Calculated properties

scission of surface-bound CH₃C(O)₂CC(CH)O into surface-bound CH₃C(O)O and CHC(C)O on Ru(101̄5); harmonic transition-state theory on RPBE//rev-vdW-DF2; base-10 logarithm of the forward reaction rate constant in s⁻¹ at 200 °C: 6.8; base-10 logarithm of the forward reaction rate constant in s⁻¹ at 300 °C: 8.0; base-10 logarithm of the forward reaction rate constant in s⁻¹ at 400 °C: 8.9; lg(k_rev/s⁻¹) at 300 °C, site-normalised, unit coverages: -8.4